DFT results

compound, symmetry, method, result, measured
cubic Nb4Sn3, "I-43d, #220", r2SCAN, ρ 8.50 g cm⁻³; ΔE vs. competing phases 161 meV per atom; cohesive energy per atom 5.10 eV atom⁻¹; electronic density of states at the Fermi level N(EF) 0.84 per eV per atom, -
orthorhombic S3Sr, "Aea2, #41", r2SCAN, ρ 3.03 g cm⁻³; ΔE vs. competing phases 32 meV per atom; cohesive energy per atom 3.86 eV atom⁻¹, -
rhombohedral O6ScY3, "R-3, #148", r2SCAN, ρ 4.80 g cm⁻³; ΔE vs. competing phases -5 meV per atom; cohesive energy per atom 7.22 eV atom⁻¹, -
Y7Rh3, P63mc, r2SCAN, ρ 5.94 g cm⁻³; ΔE vs. competing phases 6 meV per atom; cohesive energy per atom 5.12 eV atom⁻¹; electronic density of states at the Fermi level N(EF) 0.62 per eV per atom, -
rhombohedral Al2S6Zn3, "R3, #146", r2SCAN, ρ 3.23 g cm⁻³; ΔE vs. competing phases 25 meV per atom; cohesive energy per atom 3.75 eV atom⁻¹, -
monoclinic AlInTe3, "Cc, #9", r2SCAN+rVV10, ρ 5.13 g cm⁻³; ΔE vs. competing phases -1 meV per atom; cohesive energy per atom 3.25 eV atom⁻¹, -
tetragonal ordered InSb0.5P0.5, "I-42d, #122", r2SCAN+rVV10, ρ 5.35 g cm⁻³; ΔE vs. competing phases 22 meV per atom; cohesive energy per atom 3.16 eV atom⁻¹, -
tetragonal S2Si, -, r2SCAN, ρ 2.28 g cm⁻³; ΔE vs. competing phases 22 meV per atom; cohesive energy per atom 4.26 eV atom⁻¹, "S2Si (Ibam): density 2020 kg/m³ (298 K), cohesive energy 4.21 eV per atom (heats of formation)"